First-principles data

an O vacancy with 2 Al in place of Zr and Hf beside it near the interface of orthorhombic Hf0.5Zr0.5O2(100) on amorphous SiO2 (0.7 Å into the orthorhombic Hf0.5Zr0.5O2 from interface 1) was studied in HSE06 (remark: one site in one model; this method missed its lab check), where its a_iso (27Al, atom with the most spin, q = -1) equals 851.5 MHz.
Within HSE06, an O vacancy near the interface of Al2O3 on GaN(0001) (1.7 Å into the amorphous Al2O3 from interface 2, the N face, (000-1), of GaN against Al2O3, at a site bonded to 3 Al) (remark: one site in one model; this method missed its lab check) is found to have an a_iso (27Al, atom with the most spin, q = +1) of 299.0 MHz.
Within HSE06, a-Al2O3/a-InGaZn4O7 interface with a nearby oxygen vacancy (interface 2, depth 2.1 Å into a-Al2O3, 3 aluminum neighbors) (remark: one site in one model; this method missed its lab check) is found to have an a_iso (27Al, atom with the most spin, q = +1) of 347.0 MHz.